Computed values

According to r²SCAN ΔSCF on r²SCAN+rVV10 geometries, a surface Zn atom (bonded to 4 O; 2.6 Å below the adsorbate-free surface's top heavy atom) beside intact adsorbed HfCl4 on OH-terminated amorphous InGaZnO₄ (6.9 OH nm⁻²) (0.86 nm⁻² coverage) (remark: its lab check passed, but had no case like this; one small patch, and a learned potential made the glass; the surface is metastable, as it has a lower form; a bond of the surface opens) has a Zn 2p3/2 CLS relative to the substrate component of -0.13 eV, a ΔBE_initial(Zn 2p3/2) vs. substrate peak of -0.13 eV and a final-state (screening) contribution to the Zn 2p3/2 binding energy shift from the substrate line of 0.00 eV.